First-principles data

Calculations on an O atom (bonded to 2 In and 1 Ga; 3.28 Å from the defect) at interstitial H (charge -1; as a hydroxyl; nearest metals Zn at 2.3 Å, Ga at 2.3 Å, In at 2.6 Å, Ga at 2.7 Å and Ga at 3.2 Å) in amorphous form of InGaZnO$_{4}$ with HSE06 on r²SCAN geometries (remark: such values missed their lab check; a learned potential made the glass; it may ionize in a larger cell; metals trap two of the electrons, and in HSE06 such forms are almost never as stable as charge +1; includes a lasting rearrangement of the glass) yield an electric quadrupole coupling constant C_Q of the O-17 nucleus of 6.33 MHz.
With HSE06 on r²SCAN geometries, we obtain for an O atom (bonded to 1 In, 2 Ga and 1 Zn; 2.73 Å from the defect) at an O vacancy holding one H (charge -1; as H on metal; the missing O was bonded to 2 In and 1 Ga; nearest metals In at 1.9 Å, In at 2.1 Å, Ga at 2.9 Å, In at 3.1 Å and Ga at 3.2 Å) in amorphous In-Ga-Zn oxide (In:Ga:Zn = 4:2:3) (remark: such values missed their lab check; a learned potential made the glass; it may ionize in a larger cell; metals trap two of the electrons, and in HSE06 such forms are almost never as stable as charge +1; includes a lasting rearrangement of the glass) an electric quadrupole coupling constant C_Q of the O-17 nucleus of -3.13 MHz.
With LAK on r²SCAN geometries, we obtain for an O atom (bonded to 2 In and 2 Ga at 1.86 to 2.52 Å) in amorphous In-Ga-Zn oxide (In:Ga:Zn = 3:1:2) (defect-free, quenched sample 3) (remark: such values missed their lab check; a learned potential made the glass) an electric quadrupole coupling constant C_Q of the O-17 nucleus of 3.50 MHz.
Calculations on an O atom (bonded to 1 In, 1 Ga and 2 Zn at 1.81 to 2.44 Å) in amorphous mixed oxide of indium, gallium and zinc in the atomic proportions 1:1:4 (non-defective cell, melt-quench realization 3) with LAK on r²SCAN geometries (remark: such values missed their lab check; a learned potential made the glass) yield an electric quadrupole coupling constant C_Q of the O-17 nucleus of 3.47 MHz.
With r²SCAN with semicore states, we obtain for an O atom (bonded to 3 In at 2.15 to 2.21 Å) in amorphous mixed oxide of indium, gallium and zinc in the atomic proportions 5:1:6 (non-defective cell, melt-quench realization 4) (remark: such values missed their lab check; a learned potential made the glass) an electric quadrupole coupling constant C_Q of the O-17 nucleus of 2.75 MHz.
Calculations on an O atom (bonded to 1 In, 1 Ga and 1 Zn; 3.31 Å from the defect) at interstitial H (charge -1; as H on metal; nearest metals Zn at 1.7 Å, In at 1.9 Å, Zn at 3.2 Å, Ga at 3.3 Å and Ga at 3.3 Å) in amorphous mixed oxide of indium, gallium and zinc in the atomic proportions 1:1:2 with LAK on r²SCAN geometries (remark: such values missed their lab check; a learned potential made the glass; usually not the lowest form at this charge; the sign means little, as η is near 1) yield an electric quadrupole coupling constant C_Q of the O-17 nucleus of 4.04 MHz.
With HSE06 on r²SCAN geometries, we obtain for an O atom (bonded to 2 Ga and 1 Zn; 3.15 Å from the defect) at interstitial H (charge +1; as a hydroxyl; nearest metals Ga at 2.4 Å, Ga at 2.4 Å, Ga at 2.7 Å, Ga at 2.8 Å and Ga at 3.2 Å) in amorphous mixed oxide of indium, gallium and zinc in the atomic proportions 1:2:1 (remark: such values missed their lab check; a learned potential made the glass; includes a lasting rearrangement of the glass) an electric quadrupole coupling constant C_Q of the O-17 nucleus of 3.13 MHz.
With r²SCAN with semicore states, we obtain for an O atom (bonded to 3 Ga and 1 Zn at 1.88 to 2.18 Å) in amorphous mixed oxide of indium, gallium and zinc in the atomic proportions 1:3:2 (non-defective cell, melt-quench realization 7) (remark: such values missed their lab check; a learned potential made the glass) an electric quadrupole coupling constant C_Q of the O-17 nucleus of -1.92 MHz.
With LAK on r²SCAN geometries, we obtain for an O atom (bonded to 1 In and 3 Zn; 2.70 Å from the defect) at an O vacancy holding one H (charge -1; as H on metal; the missing O was bonded to 1 In and 3 Zn; nearest metals Zn at 1.5 Å, Zn at 1.8 Å, In at 2.0 Å, Zn at 2.5 Å and Zn at 3.1 Å) in a-InZnO (In:Zn = 1:3) (remark: such values missed their lab check; a learned potential made the glass; it may ionize in a larger cell; metals trap two of the electrons, and in HSE06 such forms are almost never as stable as charge +1) an electric quadrupole coupling constant C_Q of the O-17 nucleus of 2.23 MHz.
With DFT-r2SCAN, we obtain for an O atom (bonded to 2 In and 1 Zn; 3.45 Å from the defect) at an O vacancy (charge +2; the missing O was bonded to 3 In and 1 Zn; nearest metals In at 2.1 Å, Zn at 2.1 Å, In at 2.3 Å, In at 2.7 Å and In at 3.3 Å) in amorphous mixed oxide of indium, gallium and zinc in the atomic proportions 2:1:2 (remark: such values missed their lab check; a learned potential made the glass) an electric quadrupole coupling constant C_Q of the O-17 nucleus of 5.13 MHz and an asymmetry parameter of the nuclear quadrupole interaction of 0.43.
With HSE06 on r²SCAN geometries, we obtain for an O atom (bonded to 2 Ga and 1 Zn; 2.86 Å from the defect) at interstitial H (charge -1; as H on metal; nearest metals Ga at 1.6 Å, Ga at 1.9 Å, Ga at 2.6 Å, Zn at 2.7 Å and Zn at 3.2 Å) in a-GaZnO (Ga:Zn = 2:1) (remark: such values missed their lab check; a learned potential made the glass; usually not the lowest form at this charge) an electric quadrupole coupling constant C_Q of the O-17 nucleus of 3.14 MHz.
With DFT-r2SCAN, we obtain for an O atom (bonded to 1 In and 2 Ga; 2.74 Å from the defect) at an O vacancy holding one H (charge +1; as H on metal; the missing O was bonded to 3 In and 1 Ga; nearest metals In at 2.0 Å, Ga at 2.0 Å, In at 2.7 Å, In at 3.3 Å and Ga at 3.6 Å) in amorphous mixed oxide of indium, gallium and zinc in the atomic proportions 2:1:1 (remark: such values missed their lab check; a learned potential made the glass) an electric quadrupole coupling constant C_Q of the O-17 nucleus of 4.97 MHz and an asymmetry parameter of the nuclear quadrupole interaction of 0.25.
With LAK on r²SCAN geometries, we obtain for an O atom (bonded to 2 In and 2 Ga; to 1 In and 2 Ga without the defect; 3.30 Å from the defect) at an O vacancy (charge 0; the missing O was bonded to 2 In and 1 Ga; nearest metals In at 1.8 Å, In at 2.3 Å, Ga at 3.0 Å, Ga at 3.1 Å and Ga at 3.3 Å) in a-InGaO (In:Ga = 1:1) (remark: such values missed their lab check; a learned potential made the glass; the sign means little, as η is near 1) an electric quadrupole coupling constant C_Q of the O-17 nucleus of 1.23 MHz.